- WYN₃ (010) surface in Pmc2₁, orthorhombic, 5.9 Å thick film: DFT (PBEsol) electron affinity (EA) 3.90 eV
- InAgBaP₂ (100) surface in C2/m, monoclinic, 12.9 Å thick film: hybrid DFT (HSE06) electron affinity (EA) 3.01 eV
- GaIn₂TeSe₂ in Cm, monoclinic, 2D form, 1-layer-thick film: SG4 (remark: doubtful) electron affinity (EA) 3.98 eV
- Sr₂ZnPBi (110) surface in Cmc2₁, orthorhombic, 8.5 Å thick film: hybrid DFT (HSE06) electron affinity (EA) 1.94 eV
- NbTl₂CsTe₄ (001) surface in I4̄2m, tetragonal, 4.5 Å thick film: DFT (r2SCAN) electron affinity (EA) 3.42 eV
- Al₃B₅N₅P₃ in Cm, monoclinic, 2D form, 1-layer-thick film: r²SCAN+D3(BJ) (remark: doubtful) electron affinity (EA) 3.88 eV
- InS, Ga_In in a sheet, site fraction 1/18: DFT (PBEsol) electron affinity (EA) 4.54 eV
- InAl2BAs4 in R3m, (11-20) surface, 9.8 Å film: HSE12 electron affinity (EA) 4.02 eV
- MgZnO2 in Pna21, (100) surface, 11.3 Å film: PBEsol+D3 electron affinity (EA) 3.44 eV
- CeS₂ (100) surface in P4/nmm, tetragonal, 12.0 Å thick film: BEEF-vdW electron affinity (EA) 6.46 eV
- Ga₂SeS in Pm, monoclinic, 2D form, 2 layers thick: PBEsol+D3(BJ) electron affinity (EA) 3.89 eV
- Sn5SSe4 in I4/mmm, (100) surface, 8.4 Å film: DFT-LDA electron affinity (EA) 3.95 eV